DFT results

non-crystalline Ga-Zn oxide of metal composition Ga:Zn = 1:1, O atom (bonded to 2 Ga and 2 Zn at 1.83 to 2.35 Å), quenched sample no. 8, free of defects
functional: r2SCAN with semicore states
remark: such values missed their lab check; a learned potential made the glass
quadrupole coupling C_Q of ¹⁷O: -2.75 MHz

a free-standing (100) film of 6 cation layers cut from polar orthorhombic (Pca21) ZrO2, polar axis c, with 2 × (O added as a peroxide) on each face per 26 Å² cell
functional: r2SCAN+rVV10
remark: not checked against measurements; the bare film is only metastable
energy change from the bare film (per O added as a peroxide, taking up O2, negative if favorable): 0.302 eV
change in ionisation energy from the bare film (from the bulk band edge, mean of both faces): 1.22 eV

La2O3(0001) (hexagonal phase, clean surface), C atom (bonded to O and 2 C, and to O of the surface) of intact adsorbed acetylacetone (enol), coverage = 0.83/nm2
functional: r2SCAN ΔSCF on r2SCAN+rVV10 geometries
remark: not checked against measurements; at best metastable, as a reacted form is lower; a little less sure, as it converged slowly
core-level C 1s binding-energy shift (relative to C bonded to O and 2 C in gaseous Hacac, 1.31, 1.38 and 1.49 Å from its heavy neighbours): -0.59 eV
final-state (screening) part of the C 1s shift (relative to C bonded to O and 2 C in gaseous Hacac, 1.31, 1.38 and 1.49 Å from its heavy neighbours): -1.05 eV

zinc-blende gallium arsenide, Ga–vacancy complex (Ga_As–Va_As), charge +2, spin 1/2, about Cs symmetry, nucleus: Ga with 4 As at 2.45 to 2.47 Å, 6.15 Å from the atom with the most spin, mean of 2 alike
functional: r2SCAN on HSE06 geometries
remark: probably depends on the cell's size
net spin on the atom (in its Voronoi cell): 0.019 electrons

the aqueous reaction HF + SiF3(SiH2F) → SiH3F + SiF4, undissociated molecules at 1 mol/L in pure water, no explicit solvent
functional: PBE0-D3(BJ)/SMD//B3LYP-D4
remark: checked against only a few measurements; the continuum hydrates HF too weakly
Gibbs energy of reaction at 25 °C: -129.9 kJ/mol

gas-phase ion-pair formation e⁻ + SbH2(NMe2) → SbH2⁻ + NMe2⁺ (rearranged) + e⁻
functional: ωB97M-V//ωB97X-D3(BJ)
remark: not checked against measurements
thermochemical threshold energy at 0 K: 6.45 eV

Y-doped tetragonal HfO2 (P42/nmc, 12.5% cation substitution, 3.12% of O sites vacant for charge compensation) with dopants sequentially filling adjacent cation planes perpendicular to the b axis of the polar phase, Hf28Y4O62 supercell, cell shape and volume relaxed to zero stress
functional: DFT-LDA
remark: the same calculation in r2SCAN+rVV10 missed its lab check; the tetragonal cell is distorted, and is tetragonal only on average
mean static permittivity (at fixed strain): 25.6
lowest principal static permittivity (at fixed strain): 22.6
middle principal static permittivity (at fixed strain): 25.4
highest principal static permittivity (at fixed strain): 28.6

reaction Ir(MeCp)(cod)* → Ir(MeCp)* + cod* on Ir(211) precovered with 5.5 H per nm², 1.82 nm² cell, cod: 1,5-cyclooctadiene
functional: harmonic transition-state theory on RPBE//rev-vdW-DF2
remark: the barrier may be far too high, as the path may not begin at the reactant's lowest pose; a lower path may have been missed; any barrier to entering the layer is left out; may be too fast, as any rise to the separated fragments isn't counted
log10 of the reaction probability per collision from the gas (300 °C, if the layer doesn't block it): -18.0

alpha-Al2O3 (R-3c), interstitial Ag, net spin 1 μB at charge +2 and 0 μB at charge +1
functional: HSE06 hybrid DFT
remark: the same atoms are lower as another defect
mass-weighted displacement ΔQ between the charge states (+2/+1): 1.36 amu^½ Å
largest displacement of an atom between the charge states (+2/+1): 0.11 Å

Ti (P63/mmc), Sc migration by the vacancy mechanism, on Ti's site, paired with a vacancy of Ti
functional: r2SCAN meta-GGA
remark: not checked against measurements; a structure wasn't relaxed in its final electronic state
migration barrier (in all three dimensions): 0.55 eV
top of the highest hop in which the guest moves (above the lowest guest-vacancy pair): 0.29 eV
solute-vacancy binding energy (positive if they attract): 0.17 eV

non-crystalline In-Zn oxide of metal composition In:Zn = 1:2, Zn atom (bonded to 4 O; 2.15 Å from the defect) at an O vacancy (charge +2; the missing O was bonded to 5 Zn; nearest metals Zn at 2.0 Å, Zn at 2.1 Å, Zn at 2.1 Å, Zn at 2.5 Å and Zn at 2.5 Å)
functional: r2SCAN meta-GGA
remark: such values missed their lab check; a learned potential made the glass; includes a lasting rearrangement of the glass
quadrupole coupling C_Q of ⁶⁷Zn: 22.6 MHz
field-gradient asymmetry η: 0.38

alpha-SnO (P4/nmm), In on Sn's site next to a vacancy of O, charge +1, atom: O with 3 Sn at 2.15 to 2.26 Å and 1 In at 2.41 Å, 2.4 Å from the defect
functional: r2SCAN meta-GGA
Bader charge of O (ground state): -1.31 e
change in the Bader charge of O (from the perfect crystal): 0.01 e

substitutional fluorine impurity (F_O) in amorphous InGaZnO4 prepared by melt quenching at 270 K/ps
functional: r2SCAN meta-GGA
remark: a learned potential made the glass; not checked against measurements; a lower hop is often missed; one hop doesn't show how mobile it is
standard deviation over sites of the lowest single-hop barrier (charge +1, F moves to another place): 0.55 eV

C-type yttrium oxide, Ge–vacancy complex (Ge_Y–Va_O), charge 0, spin 1/2, on the Y site with 6 O at a mean 2.28 Å, about C1 symmetry, nucleus: O with 3 Y at 2.14 to 2.23 Å, 3.0 Å from the atom with the most spin
functional: r2SCAN on HSE06 geometries
remark: this charge is never the stable one
quadrupole coupling eQVzz/h of ¹⁷O: -1.68 MHz
net spin on the atom (in its Voronoi cell): 0.053 electrons

H-Si(100)(2×1) with one Si-H bond on each dimer atom, one impact of a neutral 50 eV Ar atom, incident at 75° from the normal, on a line that passes 1.98 Å from H 1.4 Å above the top and 1.01 Å from H 1.4 Å above the top, slab at 0 K, at the moment of the greatest force on the projectile
functional: r2SCAN+rVV10 on r2SCAN geometries
remark: not checked against measurements; one trajectory, not a mean
potential energy (relative to the slab at rest and the projectile far away): 2.41 eV

interstitial hydrogen in amorphous indium gallium tin oxide (In:Ga:Sn = 4:1:1), N = 155 atoms, sample 3
functional: DD-PBE0
remark: a learned potential made the glass; the activation energy is too high, to judge by measurements on In-Ga-Zn oxides; the highest saddle's energy is only estimated
long-range migration barrier from the deepest site (charge +1): 1.32 eV

F at the Σ = 9 (114)[1-10] symmetric tilt grain boundary in fcc Rh, on Rh sites, solute coverage 3.26 atoms/nm²
functional: r2SCAN + Landauer transport
remark: this method missed its lab check on pure metals' clean boundaries; the solute changed the boundary's structure; may not be converged
specific resistance added to the clean boundary's: 0.094 fΩ m²
specific resistance: 0.504 fΩ m²
mean electron reflection probability: 54.4 %
Landauer conductance per area: 1.080 ×10¹⁵ S/m²

clean (-111) face of HfO2 in the monoclinic phase, surface Hf atom (bonded to 6 O, and to Cl of the adsorbate; 1.3 Å below the adsorbate-free surface's top heavy atom; one of 4 alike) beside the adsorbed product of the step ZrCl4 → ZrCl3* + Cl*, coverage = 0.76/nm2
functional: HSE06 ΔSCF on r2SCAN+rVV10 geometries
remark: its lab check passed, but had no case like this; its calibration, in a metal, may not carry over; the product may have lower forms; less sure for a transition metal in a compound
core-level Hf 4f7/2 binding energy (from the vacuum level of the adsorbate-free surface, calibrated to one measured line): 21.72 eV

CH3OH* → CH2OH* + H* on Ru(0001) at an hfac precoverage of 1.3 nm⁻², 1.59 nm² cell, hfac: hexafluoroacetylacetonate
functional: optB88-vdW//rev-vdW-DF2
remark: not checked against measurements
reaction energy (each species adsorbed separately): -0.01 eV

reactant complex of the gas-phase ligand exchange AlHF2 + AlH3 → AlH2F + AlH2F, singlet state
functional: PBE0-D3(BJ)//ωB97X-D3(BJ)
remark: not checked against measurements
enthalpy at 298 K relative to the separated reactants: -128.7 kJ/mol

rock-salt magnesium oxide, N–H complex (N_O–H_i), charge +1, spin 1/2, about Cs symmetry, nucleus: O with 6 Mg at 2.05 to 2.12 Å, 3.0 Å from the atom with the most spin, mean of 2 alike
functional: DD-PBE0 on HSE06 geometries
isotropic ¹⁷O hyperfine coupling a: -0.57 MHz
axial ¹⁷O hyperfine coupling b (A∥ = a + 2b): -1.88 MHz
quadrupole coupling eQVzz/h of ¹⁷O: -0.23 MHz
net spin on the atom (in its Voronoi cell): 0.008 electrons

amorphous multicomponent oxide with In, Ga and Zn cations in a mole ratio of 3:2:1, O atom (bonded to 1 In, 1 Ga and 1 Zn; 2.92 Å from the defect) at an O vacancy holding one H (charge -1; as H on metal; the missing O was bonded to 2 In and 2 Ga; nearest metals Ga at 1.7 Å, Ga at 1.9 Å, In at 2.9 Å, In at 3.4 Å and In at 3.4 Å)
functional: r2SCAN meta-GGA
remark: such values missed their lab check; a learned potential made the glass; it may ionize in a larger cell; metals trap two of the electrons, and in HSE06 such forms are almost never as stable as charge +1; includes a lasting rearrangement of the glass
quadrupole coupling C_Q of ¹⁷O: 3.87 MHz
field-gradient asymmetry η: 0.82

bare (10-10)-oriented β-Si3N4 surface, F atom (bonded to Si of the surface; one of 2 alike) of reacted WF6 (split into F4W (on N) and 2 × F (on Si)), coverage = 0.76/nm2
functional: r2SCAN+rVV10
remark: other products may be lower
bond length F-Si (to the surface): 1.58 Å
height above the adsorbate-free surface's top heavy atom: 2.0 Å

non-crystalline Ga-Zn oxide of metal composition Ga:Zn = 5:1, O atom (bonded to 2 Ga and 1 Zn; 3.34 Å from the defect) at an O vacancy (charge +2; the missing O was bonded to 3 Ga; nearest metals Ga at 2.2 Å, Ga at 2.5 Å, Ga at 2.6 Å, Ga at 3.1 Å and Zn at 3.1 Å)
functional: HSE06 on r2SCAN geometries
remark: such values missed their lab check; a learned potential made the glass
quadrupole coupling C_Q of ¹⁷O: 5.68 MHz

diffusion of subsurface N toward the Al-terminated RuAl(100) surface, initial state: most stable site 2.15–4.3 Å deep, final state: most stable subsurface site down to 2.15 Å, moving atom: the most weakly adsorbed of 4 N per cell (5.6 nm⁻²), others remain adsorbed
functional: rev-vdW-DF2 + harmonic transition-state theory
remark: not checked against measurements
log10 of the rate constant in s⁻¹ (200 °C): -6.0
log10 of the rate constant in s⁻¹ (300 °C): -2.7
log10 of the rate constant in s⁻¹ (400 °C): -0.4

TiN(111), with a full layer of NH in the places of the next N, I atom (in I3Ti; bonded to Ti; accepting an H bond from N; one of 3 alike) of the adsorbed product of the step N-H* + TiI4 → N-TiI3* + HI, coverage 1.08 per nm²
functional: PBEsol ΔSCF on r2SCAN+rVV10 geometries
remark: its lab check passed, but had no case like this; an idealized termination; the product may have lower forms
core-level I 3d5/2 binding energy (from the Fermi level, calibrated to one measured line): 618.63 eV

amorphous multicomponent oxide with In, Ga and Zn cations in a mole ratio of 1:4:1, Ga atom (bonded to 4 O; 2.82 Å from the defect) at an O vacancy holding one H (charge +1; as H on metal; the missing O was bonded to 1 In, 2 Ga and 1 Zn; nearest metals Ga at 1.8 Å, In at 2.3 Å, Ga at 2.8 Å, Zn at 2.9 Å and Zn at 3.2 Å)
functional: LAK on r2SCAN geometries
remark: such values missed their lab check; a learned potential made the glass
quadrupole coupling C_Q of ⁷¹Ga: 16.4 MHz

splitting of surface-bound Si2H6 into adsorbed SiH3SiH2 and one hydrogen adatom on the silicon-terminated (112) face of tetragonal WSi2 precovered with 6.4 bromine atoms per square nanometer, periodic surface cell of 1.24 square nanometres
functional: r2SCAN+rVV10//rev-vdW-DF2
remark: the same calculation in rev-vdW-DF2 missed its lab check on clean surfaces' barriers; the layer has a lower arrangement that the search missed; the saddle has no imaginary mode on a rigid slab; the surface itself rearranges; the saddle is mainly another motion than the bond's breaking
energy of the transition state relative to the gas-phase reactant: 0.65 eV
energy of the transition state less that on the clean surface, both relative to the gas: 0.73 eV

non-crystalline In-Ga oxide of metal composition In:Ga = 1:1, Ga atom (with a share of the trapped electrons; neighbours O at 1.85, 1.89 and 1.96 Å; nearest metal In at 2.63 Å; 1.43 Å from the defect) at an O vacancy (charge 0; the missing O was bonded to 1 In and 2 Ga; nearest metals Ga at 1.4 Å, In at 1.9 Å, Ga at 2.2 Å, In at 3.6 Å and Ga at 3.7 Å)
functional: r2SCAN meta-GGA
remark: not checked against measurements; a learned potential made the glass; with the core hole its sign may differ
initial-state Ga 1s binding-energy shift (relative to its element's mean in the defect-free film): 0.15 eV
initial-state Ga 1s binding-energy shift (relative to the same atom without the defect): 0.23 eV

amorphous In-Ga-Zn oxide (In:Ga:Zn = 2:3:1), O atom (bonded to 1 In and 2 Ga; 3.21 Å from the defect) at interstitial H (charge -1; as a hydroxyl; nearest metals Ga at 2.5 Å, In at 2.7 Å, Ga at 2.9 Å, In at 2.9 Å and Ga at 3.1 Å)
functional: HSE06 on r2SCAN geometries
remark: such values missed their lab check; a learned potential made the glass; metals trap two of the electrons, and in HSE06 such forms are almost never as stable as charge +1
quadrupole coupling C_Q of ¹⁷O: 4.75 MHz

amorphous multicomponent oxide with In, Ga and Zn cations in a mole ratio of 4:2:3, O atom (bonded to 1 In and 2 Ga; 2.62 Å from the defect) at an O vacancy with one H 2.2 Å away (charge -1; as H on metal; the missing O was bonded to 2 In and 2 Ga; the metals nearest to the vacant site are In at 1.5 Å, Zn at 1.7 Å, In at 2.3 Å, Ga at 2.8 Å and Ga at 3.7 Å)
functional: r2SCAN meta-GGA
remark: such values missed their lab check; a learned potential made the glass; metals trap two of the electrons, and in HSE06 such forms are almost never as stable as charge +1; the sign means little, as η is near 1
quadrupole coupling C_Q of ¹⁷O: -4.00 MHz
field-gradient asymmetry η: 0.93

clean tantalum (110) surface, ordered monolayer of the thiol C18H38S (R-SH → RS* + ½ H2, R = octadecyl)
functional: rev-vdW-DF2
remark: this kind of calculation missed its lab check
packing density with the lowest energy per molecule (out of 3.72, 4.35 and 5.21): 3.72 molecules/nm²